Simulation summary

β-Si3N4(0001) with 6.0 NH2 per nm² and 6.0 NH per nm², after exchanging 0.7 NH2 per nm² for Cl, simulation cell with a 1.50 nm² cross-section parallel to the surface by r2SCAN+rVV10 (remark: from a provisional projection) → mean ICOHP of the intact back bonds to N before the modification (surface Si bonded to 1 Cl of the added atoms) -8.21 eV, mean ICOHP of the intact back bonds to N after the modification (surface Si bonded to 1 Cl of the added atoms) -8.32 eV
capture of a free electron by vapor-phase AsO(OH)2 with dissociation to AsO(OH)⁻ + OH by r2SCAN-D4//ωB97X-D3(BJ) (remark: not checked against measurements) → thermochemical threshold energy at 0 K 0.68 eV
otherwise H-passivated Si(001)-(2×1) surface, band of the Ge-Si stretch of SiH3 bonded to Ge (mixed with the motion of the slab's own bonds; one mode per cell) at the reacting site after the step SiH3Cl(g) → SiH3* + Cl* (at neighbouring atoms of two dimers in one row (bare Ge and bare Ge)), cell covering 2.4 square nanometres by rev-vdW-DF2 (remark: not checked against measurements; the product may have lower forms) → infrared intensity (per cell, field normal to the surface) 0.0 km/mol
the gas-phase ion-pair formation e⁻ + SnH2I → SnH2⁺ (as loosely held pieces) + I⁻ + e⁻ by ωB97M-V//ωB97X-D3(BJ) (remark: not checked against measurements) → thermochemical threshold energy at 0 K 6.43 eV
polar orthorhombic Hf0.5Zr0.5O2 (space group Pca2_1) with 12.5% of the cations replaced by Sc and 12.5% by Ta, unstressed, one Hf12Zr12Sc4Ta4O64 SQS, uniform polarization inversion, SA-type oxygen displacement across the cation planes, Pbcm structure on the path by r2SCAN+rVV10 (remark: not checked against measurements) → switching barrier 141.1 meV per formula unit, energy of the reversed state relative to the start, with the dopants left in place 0.6 meV per formula unit, spontaneous polarization (half the charge switched along c) 67.9 μC/cm²
rock salt Ga0.75Sc0.25N with Gd on 8.33% of the cation sites, stress-free, one quasi-random Ga32Sc12Gd4N48 cell by r2SCAN+rVV10 (remark: this method missed its lab check) → energy relative to the wurtzite phase 413.2 meV per formula unit
tantalum metal [Im-3m, no. 229], hop of a single Ge impurity into an adjacent Ta vacancy, jump distance 2.86 Å, fractional displacement (0.5, 0.5, 0.5) by GGA-PBEsol (remark: not checked against measurements) → energy barrier 0.41 eV
platinum dialuminide [Fm-3m, no. 225], V_Pt defect by GGA-PBEsol (remark: the same calculation in r2SCAN missed its lab check on diffusion in compounds) → effective formation energy (stoichiometric crystal at 300 °C) 1.59 eV
amorphous SiO2 surface with an OH density of 4.1 nm⁻², tricarbonyl(trimethylenemethane)ruthenium adsorbed on a full inhibitor layer of butyltrihydroxysilane (bound by Si(nBu)(OH)3 + H* → SiC4H11O2* + H2O; 2.8 per nm²), less one molecule per cell,, surface cell area 1.45 nm², p = 10 Pa by transition-state theory on HSE06-D3(BJ)//r2SCAN+rVV10 (remark: not checked against measurements; one patch of a glass that a learned potential made; the slab has a lower form; with estimated vibrations) → log10 of the equilibrium fractional coverage by the intact molecule, ignoring reactions (250 °C) -8.1
bare TiN(100), reaction MoF6 → MoF6* (between the inhibitors) at a full inhibitor layer of butanethiol (bound by BuSH → C4H9S* + ½ H2; 5.6 per nm²), less one molecule per cell,, 1.78 nm² cell, gas at 10 Pa by transition-state theory on optB88-vdW//r2SCAN+rVV10 (remark: not checked against measurements; from a constrained structure, not a true saddle; the adsorbed precursor is ionized, so this holds only at about one per cell; the inhibitors move aside, over an unknown barrier; the reference layer relaxed to a lower form; the top may be a constrained point on the way into the layer; with estimated vibrations) → Arrhenius activation energy of the reaction from the adsorbed state (400 °C) 0.22 eV, log10 of the rate constant of the reaction from the adsorbed state in s⁻¹ (400 °C) 10.5
IGZO [P2/m, no. 10], P_O defect, with an ordered cation distribution, O site with local environment 2 Ga + 2 Zn, mean neighbour distance 2.03 Å, net spin moment 0 μB when the charge is +1 and 1 μB when it is 0, in a metastable geometry when it is +1 by r²SCAN (remark: one charge is never the lowest (negative U); such values missed their lab check) → relaxation energy (charge +1, from the geometry of charge 0) 1.00 eV
CuAl [C2/m, no. 12], Al_Cu-V_Cu pair, β = 125° by RPBE (remark: not checked against measurements) → binding energy (positive if they attract) (Cu vacancy and Al on Cu's site) 0.09 eV